rock-salt CaO (Fm-3m) (at 12 GPa) was studied in GGA-PBEsol, where its static permittivity equals 12.6. When CaO (Fm-3m) at ambient pressure is measured, the static permittivity is 11.95 (298 K). Na2AgAsO4 (#82) was studied in rev-vdW-DF2, where its volume equals 14.2 Å³/atom. CaAuN (#131) was studied in PET-MAD-S 1.6 (machine-learned potential), where its shear modulus (Hill average) equals 44.94 GPa, its Young's modulus (Hill average) equals 116.0 GPa, its elastic constant C11 equals 269.1 GPa, its elastic constant C12 equals 68.18 GPa, its elastic constant C13 equals 31.06 GPa and its elastic constant C33 equals 113.8 GPa. SrThF6 (#148) was studied in GGA-PBEsol (remark: doubtful), where its hole mass (harmonic mean over directions) equals 1.825 m_e. In2Al4AsPSb4 (#8) was studied in GGA-PBEsol, where its energy of formation equals -0.12 eV/atom. Within N12, SrRhGe2Si (#107) is found to have an energy of formation of -0.59 eV/atom. TaNb3As2P2 (Cm) (-3.6% biaxial strain in the (001) plane, other dimensions held) was studied in HSE, where its theoretical band gap equals 0.00 eV. β-NiMn (+3% uniaxial strain along [111]) was studied in GGA-PBEsol (remark: without LO-TO splitting), where its top optical phonon equals 261 cm-1. Within rVV10, NbBS (#166) (on the lattice of NbBSe) (remark: without LO-TO splitting) is found to have a top optical phonon of 619 cm-1. Within BEEF-vdW, ZrSe2 (#166) is found to have a volume of 28.5 Å³/atom. Within SevenNet-l3i5 (machine-learned potential), HfSiO4 (I41/amd) (-1% biaxial strain in the (110) plane) is found to have a lowest optical phonon at the zone centre (negative if imaginary) of 137.1 cm⁻¹. ordered Cs0.5K0.5H (#160) was studied in GGA-PBEsol, where its volume equals 25.7 Å³/atom. BeZnPb2SbPAs2 (#1) was studied in DFT-LDA, where its density of states within about 0.4 eV of the Fermi level equals 0.149 states/eV per atom. Within r²SCAN, Ti3AlC (Pm-3m) (+0.75% uniaxial strain along [110]) is found to have a density of states within about 0.2 eV of the Fermi level of 0.567 states/eV per atom, an energy relative to the unstrained cell of 0.620 meV/atom and a uniaxial stress, positive in tension of 1.825 GPa. La3Y3Zn3Mg2Al (#44) was studied in r²SCAN+SOC, where its density of states within about 0.4 eV of the Fermi level equals 0.865 states/eV per atom. Within r²SCAN+D3(BJ)-ATM, K2GaF5 (#123) (on the lattice of K2AlF5) is found to have a theoretical smallest direct gap of 7.045 eV.